First-principles data

Calculations on an H atom (neighbours In at 1.90 Å (which has 4 O), In at 2.09 Å (5 O); nearest O at 2.54 and 2.65 Å) at an O vacancy holding two H (charge +2; as one H on metal and a hydroxyl; the missing O was bonded to 3 In and 1 Zn; nearest metals In at 2.2 Å, In at 2.4 Å, Zn at 2.5 Å, In at 3.1 Å and In at 3.2 Å) in amorphous In-Ga-Zn oxide (In:Ga:Zn = 1:3:6) with LAK on r²SCAN geometries (remark: such values missed their lab check, which had only other elements; a learned potential made the glass) yield a nuclear quadrupole coupling constant C_Q of ²H of 0.035 MHz and an asymmetry parameter of the nuclear quadrupole interaction of 0.69. With r²SCAN ΔSCF, we obtain for a Ga atom (neighbours O at 1.82, 1.83 and 1.86 Å; H at 1.60 Å; nearest metal Ga at 3.13 Å; 1.6 Å from the defect) at an O vacancy with one H 2.1 Å away (charge -1; as H on metal; the missing O was bonded to 3 Ga; the metals nearest to the vacant site are Ga at 1.7 Å, In at 1.7 Å, Ga at 2.7 Å, Ga at 3.3 Å and Ga at 3.4 Å) in amorphous ternary oxide containing indium and gallium in a mole ratio of 1 to 1 (remark: not checked against measurements; a learned potential made the glass; metals trap two of the electrons, and in HSE06 such forms are almost never as stable as charge +1; includes a lasting rearrangement of the glass; without the cell's charged background, about 0.2 eV higher per unit of positive charge) a Ga 2p BE shift vs. mean Ga BE of the defect-free film of -0.30 eV. Calculations on a Ga atom (neighbours O at 1.88, 1.89, 2.02 and 2.06 Å; H at 1.66 Å; nearest metal Zn at 3.04 Å; 1.66 Å from the defect) at interstitial H (charge -1; as H on metal; nearest metals Ga at 1.7 Å, Ga at 1.8 Å, Ga at 2.6 Å, Zn at 2.7 Å and In at 3.1 Å) in non-crystalline In–Ga–Zn oxide with [In]:[Ga]:[Zn] = 1:4:1 with LAK ΔSCF on r²SCAN geometries (remark: not checked against measurements; a learned potential made the glass; usually not the lowest form at this charge; without the cell's charged background, about 0.2 eV higher per unit of positive charge) yield a Ga 2p BE shift vs. mean Ga BE of the defect-free film of -0.01 eV. Calculations on a gain peak (mostly the antisymmetric deformation of CH3 bonded to C) in the infrared difference spectrum (after less before, reacting groups only, field normal to the surface, 20 cm-1 line width) of the step Ru(dmbd)(CO)3 → Ru(dmbd)(CO)2* + CO* (dmbd = 2,3-dimethylbutadiene) on bare W(110) (1.1 nm² cell) with r²SCAN+rVV10 (remark: such values missed their lab check in r2SCAN+rVV10; the product may have lower forms) yield a vibrational frequency in the harmonic approximation of 1478 1/cm. Calculations on the reaction SiCl2* → SiCl* + Cl* on Si-terminated Mo3Si(110) precovered with 8.9 C per nm² (1.35 nm² cell) with harmonic transition-state theory on rev-vdW-DF2 (remark: this method missed its lab check on clean surfaces' barriers; the surface itself rearranges; the layer rearranges into a higher form than its reference, and a lower one may exist; the saddle has no imaginary mode on a rigid slab; may include a further rebuilding of the surface) yield a log10 of the reverse reaction rate per site in s⁻¹ at unit coverages and 300 °C of 6.9. Calculations on the ligand transfer F* + CH3COCl → Cl* + CH3COF, which hands Cl to a top Ga atom (originally bonded to 3 F and 2 O) on fluorinated β-Ga2O3(010), with 11.6 F per nm² (1.37 nm² cell) with r²SCAN+rVV10 (remark: the surface is metastable, as it has a lower form) yield a zero-point correction to the adsorption energy before reaction of 0.05 eV. With PBEsol on HSE06 geometries, we obtain for a defect pair of O-site C and Hf-site Ta in monoclinic hafnium dioxide (space group No. 14) (charge 0, spin 1/2, on the O site with 4 Hf at a mean 2.20 Å, about C1 symmetry, nucleus: Hf with 6 O at 2.03 to 2.25 Å and 1 C at 2.34 Å, 2.34 Å from the atom with the most spin) (remark: this charge is never the stable one) a net unpaired spin inside the atomic Voronoi polyhedron of 0.068 electrons. With HSE06-D3(BJ)//r²SCAN+rVV10, we obtain for the reaction WF6 → WF5* + F* (dissociative adsorption) on amorphous InGaZnO<sub>4</sub> with no terminating surface groups (computational cell spanning 1.16 nm^2) (remark: not checked against measurements; one patch of a glass that a learned potential made; other bonds change too) an energy change on forming the product from the separated reactants of -2.63 eV. Calculations on (Mg, Ta) co-doped SrZrO<sub>3</sub> perovskite (1 Mg and 2 Ta on Zr sites per 8 f.u.) (lowest-energy arrangement among those sampled, no residual stress, space group P-1, pseudocubic axes a ≤ b ≤ c, single domain, 0 K, constant-strain conditions) with DFT (LDA) (remark: not checked against measurements) yield a large-signal permittivity along b over ±1 MV/cm of 37.4, a b-axis polarization induced by an electric field of 1 MV/cm of 3.22 μC cm⁻² and an energy-storage density W at E = 1 MV/cm (E ∥ b) of 1.61 J/cm³. With DFT-HSE06, we obtain for Ti-site Cr in rutile (titania) (charge 0, spin 1, about C2 symmetry, nucleus: O with 2 Ti at 1.90 to 2.01 Å and 1 Cr at 1.93 Å, 1.93 Å from the atom with the most spin, mean of 2 alike) an isotropic hyperfine parameter a for ¹⁷O of 2.35 MHz, a ¹⁷O dipolar hyperfine coupling T (A∥ = a<sub>iso</sub> + 2T) of -2.03 MHz, a C<sub>Q</sub>(¹⁷O) of -2.77 MHz, a nuclear quadrupole coupling asymmetry η of 0.72, a net unpaired spin inside the atomic Voronoi polyhedron of 0.006 electrons and a s-orbital spin population in the atom's PAW sphere of -0.001 electrons. Calculations on a defect pair of a Si antisite on the C site and the H interstitial in 4H-carborundum (C k-site, spin moment 0 μB at q = +1, 1 μB at q = 0, not the ground-state structure at q = 0 but a metastable one) with HISS (remark: one charge is never the lowest (negative U); from an extrapolated curve; such barriers missed their lab check, and real ones can be far lower) yield an electron capture barrier E<sub>b</sub> (classical, CCD, initial charge state q = +1) of 0.04 eV. Calculations on aqueous [Ce(C6H6NO6)(H2O)5] (distorted capped square antiprismatic, doublet, ligand bound by 1 amine N and 3 carboxyl O; ligand, in any protonation state: nitrilotriacetate) with B3LYP-D4/C-PCM with no outer waters yield a highest harmonic frequency of 3841 1/cm.